trigonal Mn2Na14O9 (P-3, trigonal), Va_Na^0 center (site 1 of 3), 25-atom cell by SCAN -> calculated widest band gap in the vicinity of the Fermi level 0.389 eV, calculated HOMO-LUMO gap 0.000 eV
cubic In4CdZnO8 (F-43m, cubic), Zn_i^0 center, 28-atom cell by mBJ -> calculated widest band gap in the vicinity of the Fermi level 2.436 eV, calculated HOMO-LUMO gap 0.000 eV
Cd3ZnS2Te2 (Cmm2), Cu substituting for Zn, 1 in 4 by r2SCAN meta-GGA -> calculated widest band gap in the vicinity of the Fermi level 0.896 eV, calculated HOMO-LUMO gap 0.000 eV
monoclinic ordered ZnS0.75Se0.25 (Pm, monoclinic), In_Zn center (site 1 of 4), 25% In by MS2 -> calculated widest band gap in the vicinity of the Fermi level 0.789 eV, calculated HOMO-LUMO gap 0.000 eV
wurtzite beryllium oxide, O_i^0 center, under +2.4% of biaxial strain in the (0001) plane, 36-atom cell by HSE06@PBE -> calculated widest band gap in the vicinity of the Fermi level 8.198 eV, calculated HOMO-LUMO gap 8.198 eV; vs observed: undoped BeO (P63mc): band gap 10.5 eV
LiHS (Ama2) by DFT (PBEsol) -> calculated widest band gap in the vicinity of the Fermi level 3.231 eV, calculated HOMO-LUMO gap 3.231 eV
BiSbSeTe2, Br_Te center (next to 2 Bi and 1 Sb) in a sheet, 1 in 8 by WC -> calculated widest band gap in the vicinity of the Fermi level 0.380 eV, calculated HOMO-LUMO gap 0.000 eV
monoclinic calcium orthogermanate (Ca2GeO4) (P2_1/c, monoclinic) by r2SCAN meta-GGA -> calculated widest band gap in the vicinity of the Fermi level 4.644 eV, calculated HOMO-LUMO gap 4.644 eV
monoclinic YLa3O6 (Cm, monoclinic), Va_La^0 center (site 2 of 3), 30-atom cell by r2SCAN+rVV10 -> calculated widest band gap in the vicinity of the Fermi level 4.144 eV, calculated HOMO-LUMO gap 0.000 eV
boron arsenide (BAs), Va_B^0 center in a sheet, 32-atom cell by RPBE+D3 (remark: doubtful: the moment doesn't fit the electron count, so bands are partly filled on this k-mesh) -> calculated widest band gap in the vicinity of the Fermi level 0.849 eV, calculated HOMO-LUMO gap 0.000 eV
rhombohedral Nb2Li16N8O (R-3, rhombohedral), O_i^0 center, 27-atom cell by AM05 -> calculated widest band gap in the vicinity of the Fermi level 2.821 eV, calculated HOMO-LUMO gap 2.821 eV
2H-copper indium oxide (P6_3/mmc, hexagonal), Va_In^0 center, 32-atom cell by PBE0 (remark: doubtful) -> calculated widest band gap in the vicinity of the Fermi level 0.761 eV
trigonal barium cadmium tantalate (Ba3CdTa2O9) (P-3m1, trigonal) by rSCAN -> calculated widest band gap in the vicinity of the Fermi level 3.937 eV, calculated HOMO-LUMO gap 3.937 eV
orthorhombic potassium tetrafluoroiodate (KIF4) (Fmmm, orthorhombic), S_I center, 1 in 4 by r2SCAN meta-GGA -> calculated widest band gap in the vicinity of the Fermi level 2.459 eV, calculated HOMO-LUMO gap 2.459 eV
W4S7Se (Cm), Cl substituting for S (site 4 of 7), 1 in 14 by PBE+D3(BJ) -> calculated widest band gap in the vicinity of the Fermi level 0.651 eV, calculated HOMO-LUMO gap 0.000 eV
molybdenum ditelluride (MoTe2), As_Te center in a sheet, 12.5% As by r2SCAN meta-GGA (remark: doubtful) -> calculated widest band gap in the vicinity of the Fermi level 0.614 eV